formula	system	functional	remark	potential energy with respect to the substrate at rest and the projectile at infinite separation [eV]
pristine W(100)	one impact of a neutral 25 eV He atom, incident along the normal, on a line that passes 1.87 Å from W at the top and 1.94 Å from W at the top, slab at 0 K, at the moment of the greatest force on the projectile	r²SCAN+rVV10 on r²SCAN geometries	not checked against measurements; one trajectory, not a mean	23.23